Computed values

| Formula | Case | Method | Theoretical band gap [eV] | expt. |
|---|---|---|---|---|
| brookite titanium dioxide | biaxial ε_∥ = +2.4%, (001) plane | DFT-PBEsol | 2.26 | unstrained TiO2 (brookite, Pbca): band gap = 3.2 eV (approximate) |